Within r2SCAN+SOC, Au3AgHf (space group Amm2) (remark: doubtful: it includes the strain energy of another functional's geometry) is found to have an excess enthalpy over a mechanical mixture of I4/mmm HfAu4 and I4/mmm HfAg4 of -30.59 meV/atom.